First-principles data

When monoclinic Cd2Zn6Se5STe2 in No. 8 is calculated with HSE06, the volume is 25.5 Å³ per atom. When rhombohedral Mg3MoO6 in No. 146 is calculated with r2SCAN, the lattice constant a is 5.125 Å and the lattice constant c is 13.80 Å. We ran PBEsol on the (110) face of tetragonal La4PdAg3 in No. 123 (13.2 Å film) and found that its work function is 2.85 eV. We ran HSE06 on the (100) face of monoclinic W5Mo4 in No. 12 (18.9 Å film) (remark: doubtful: it includes the strain energy of another functional's geometry) and found that its surface energy is 4.38 J/m². When tetragonal MgLuNO in No. 123 is calculated with r2SCAN, the bulk modulus is 171 GPa. When the (11-20) surface of SrIrZnSn in R3m (6.6 Å film) is calculated with HSE06, the calculated band gap is 0.00 eV. When a ruthenium atom occupying an iron lattice site in tetragonal FeIr7 in No. 139 (1 in 4) is calculated with TM, the density of states within about 0.4 eV of the Fermi level is 0.904 states/eV per atom, the spin polarisation near the Fermi level is 1.51 % and the largest spin moment on one atom is 2.916 μB. We ran PET-OMat-S (machine-learned potential) on the (100) face of tetragonal NiCu3 in No. 139 (7.1 Å film) and found that its surface energy is 1.82 J/m². When a neutral magnesium self-interstitial in orthorhombic Mg2Ag5Cu in No. 55 (32-atom cell) is calculated with AM05, the density of states within about 0.4 eV of the Fermi level is 0.271 states/eV per atom. We ran r2SCAN+SOC on the neutral gallium vacancy (5-fold site) in tetragonal Ba2AuGa3Ge4 in No. 115 (40-atom cell, from the pure elements) (remark: doubtful: it includes the strain energy of another functional's geometry) and found that its defect formation energy is 1.09 eV. We ran HSE06 on the (100) face of orthorhombic Ca2SnO4 in No. 55 (8.6 Å film) and found that its ionization potential is 6.54 eV. We ran PBEsol on C substituting for O in Y2BiO2 in I4/mmm (1 in 10) and found that its substitution energy is 8.87 eV.